Within r²SCAN, Mg2VO4 in I4_1/amd (remark: the magnetic order is undecided) is found to have a maximum local magnetic moment of 0.75 μ_B, a μ_0M_s of 0.16 T and an energy gain of the FM state over the most stable alternative spin configuration of 0.0 meV per magnetic atom.
Within r²SCAN+rVV10, AgCdInS3 in I-42d is found to have a formation energy of -0.6 eV per atom.